DFT results

At the optB88-vdW level, hexagonal-diamond Ge in P63/mmc, no. 194 (-2% uniaxial strain along [1-100]) shows a lowest optical phonon frequency at Γ (imaginary shown as negative) of 47.74 cm^-1.

At the r²SCAN level, Y2CN2O2 in P63/mmc, no. 194 (+2.25% uniaxial strain along [0001], other dimensions held) shows a lowest optical phonon frequency at Γ (imaginary shown as negative) of 32.36 cm^-1, a mean clamped-ion dielectric constant of 3.782, an orientationally averaged refractive index in the long-wavelength limit of 1.945 and a refractive index difference n_e − n_o of 0.280.